Calculations on BaAcCoNiC4 [P41] (temperature: 300) with Boltzmann equation in PET-MAD, on a structure that the potential relaxed and DFT didn't yield an off-diagonal fraction κ$_{OD}$/κ$_{L}$ at 300 K (phonon Boltzmann transport, MLFF) of 15.63 %, a four-phonon scattering rate normalized to the total rate for heat-carrying phonons at 300 K (BTE with MLP force constants) of 10.2 %, a Λ$_{50}$ at 300 K (phonon BTE, MLIP) of 25.8 nm, a phonon thermal conductivity along a at 300 K from the BTE with MLIP force constants of 1.59 W/(m·K), a κ$_{lat}$ along the b axis at 300 K from the phonon Boltzmann equation with a machine-learned potential of 1.59 W/(m·K) and a lattice thermal conductivity along [001] at 300 K obtained by solving the BTE with MLIP force constants of 1.27 W/(m·K).

Calculations on copper germanate [Pmma, no. 51] (temperature: 300) with Boltzmann equation in PET-MAD, on a structure that the potential relaxed and DFT didn't yield an off-diagonal fraction κ$_{OD}$/κ$_{L}$ at 300 K (phonon Boltzmann transport, MLFF) of 1.81 %, a four-phonon scattering rate normalized to the total rate for heat-carrying phonons at 300 K (BTE with MLP force constants) of 9.7 %, a Λ$_{50}$ at 300 K (phonon BTE, MLIP) of 19.9 nm, a phonon thermal conductivity along a at 300 K from the BTE with MLIP force constants of 6.09 W/(m·K), a κ$_{lat}$ along the b axis at 300 K from the phonon Boltzmann equation with a machine-learned potential of 21.86 W/(m·K) and a lattice thermal conductivity along [001] at 300 K obtained by solving the BTE with MLIP force constants of 2.04 W/(m·K).

With Boltzmann equation in PET-MAD, on a structure that the potential relaxed and DFT didn't, we obtain for ZnWN2 [P63mc] (temperature: 300) an off-diagonal fraction κ$_{OD}$/κ$_{L}$ at 300 K (phonon Boltzmann transport, MLFF) of 0.46 %, a four-phonon scattering rate normalized to the total rate for heat-carrying phonons at 300 K (BTE with MLP force constants) of 7.3 %, a Λ$_{50}$ at 300 K (phonon BTE, MLIP) of 40.6 nm, a phonon thermal conductivity along a at 300 K from the BTE with MLIP force constants of 32.25 W/(m·K), a κ$_{lat}$ along the b axis at 300 K from the phonon Boltzmann equation with a machine-learned potential of 32.25 W/(m·K) and a lattice thermal conductivity along [001] at 300 K obtained by solving the BTE with MLIP force constants of 10.34 W/(m·K).

Calculations on Ag1 Cu3 Fe1 O12 Ta2 Ti1 [P-1, no. 2] (temperature: 300) with Boltzmann equation in PET-OMat, on a structure that the potential relaxed and DFT didn't yield an off-diagonal fraction κ$_{OD}$/κ$_{L}$ at 300 K (phonon Boltzmann transport, MLFF) of 18.59 %, a four-phonon scattering rate normalized to the total rate for heat-carrying phonons at 300 K (BTE with MLP force constants) of 11.7 %, a Λ$_{50}$ at 300 K (phonon BTE, MLIP) of 6.3 nm, a phonon thermal conductivity along a at 300 K from the BTE with MLIP force constants of 3.83 W/(m·K), a κ$_{lat}$ along the b axis at 300 K from the phonon Boltzmann equation with a machine-learned potential of 3.43 W/(m·K) and a lattice thermal conductivity along [001] at 300 K obtained by solving the BTE with MLIP force constants of 3.66 W/(m·K).

With Boltzmann equation in PET-MAD, on a structure that the potential relaxed and DFT didn't, we obtain for Cu1 O4 Pd3 [Pmna, no. 53] (temperature: 300) an off-diagonal fraction κ$_{OD}$/κ$_{L}$ at 300 K (phonon Boltzmann transport, MLFF) of 0.92 %, a four-phonon scattering rate normalized to the total rate for heat-carrying phonons at 300 K (BTE with MLP force constants) of 7.5 %, a Λ$_{50}$ at 300 K (phonon BTE, MLIP) of 108.3 nm, a phonon thermal conductivity along a at 300 K from the BTE with MLIP force constants of 38.65 W/(m·K), a κ$_{lat}$ along the b axis at 300 K from the phonon Boltzmann equation with a machine-learned potential of 31.31 W/(m·K) and a lattice thermal conductivity along [001] at 300 K obtained by solving the BTE with MLIP force constants of 40.79 W/(m·K).

With Boltzmann equation in PET-MAD, on a structure that the potential relaxed and DFT didn't, we obtain for O4 Sc2 Zn1 [Fd-3m, no. 227] (temperature: 300) an off-diagonal fraction κ$_{OD}$/κ$_{L}$ at 300 K (phonon Boltzmann transport, MLFF) of 4.37 %, a four-phonon scattering rate normalized to the total rate for heat-carrying phonons at 300 K (BTE with MLP force constants) of 5.7 %, a Λ$_{50}$ at 300 K (phonon BTE, MLIP) of 74.3 nm, a phonon thermal conductivity along a at 300 K from the BTE with MLIP force constants of 13.81 W/(m·K), a κ$_{lat}$ along the b axis at 300 K from the phonon Boltzmann equation with a machine-learned potential of 13.81 W/(m·K) and a lattice thermal conductivity along [001] at 300 K obtained by solving the BTE with MLIP force constants of 13.81 W/(m·K).

With Boltzmann equation in PET-MAD, on a structure that the potential relaxed and DFT didn't, we obtain for As4 Be2 Ca2 Hf1 [R-3m, no. 166] (temperature: 300) an off-diagonal fraction κ$_{OD}$/κ$_{L}$ at 300 K (phonon Boltzmann transport, MLFF) of 2.16 %, a four-phonon scattering rate normalized to the total rate for heat-carrying phonons at 300 K (BTE with MLP force constants) of 10.8 %, a Λ$_{50}$ at 300 K (phonon BTE, MLIP) of 24.0 nm, a phonon thermal conductivity along a at 300 K from the BTE with MLIP force constants of 8.76 W/(m·K), a κ$_{lat}$ along the b axis at 300 K from the phonon Boltzmann equation with a machine-learned potential of 8.76 W/(m·K) and a lattice thermal conductivity along [001] at 300 K obtained by solving the BTE with MLIP force constants of 3.05 W/(m·K).

With Boltzmann equation in PET-MAD, on a structure that the potential relaxed and DFT didn't, we obtain for Ir1 Lu1 Os3 P12 [R-3, no. 148] (temperature: 300) an off-diagonal fraction κ$_{OD}$/κ$_{L}$ at 300 K (phonon Boltzmann transport, MLFF) of 9.66 %, a four-phonon scattering rate normalized to the total rate for heat-carrying phonons at 300 K (BTE with MLP force constants) of 5.7 %, a Λ$_{50}$ at 300 K (phonon BTE, MLIP) of 10.0 nm, a phonon thermal conductivity along a at 300 K from the BTE with MLIP force constants of 2.87 W/(m·K), a κ$_{lat}$ along the b axis at 300 K from the phonon Boltzmann equation with a machine-learned potential of 2.87 W/(m·K) and a lattice thermal conductivity along [001] at 300 K obtained by solving the BTE with MLIP force constants of 3.29 W/(m·K).